## Cs1 F1 I1(101) slab (I4/mmm, #139), 8.5 Å slab
r2SCAN+D3(BJ) results
electron affinity (EA): 2.45 eV

## Cd1 Mg1 Te5 Zn3, thin (010)-oriented layer, about 9 Å thick, orientation given in the ordered crystal's axes, with oxygen in place of the outermost tellurium
HISS results
electron affinity (EA): 3.62 eV

## Cd3 S4 Zn1(11-20) slab (R3m, #160), 4.0 Å slab
BEEF-vdW results
electron affinity (EA): 4.06 eV

## CsBeF3 (P212121), (100) surface, 7.2 Å film
sX-LDA results
electron affinity (EA): 0.76 eV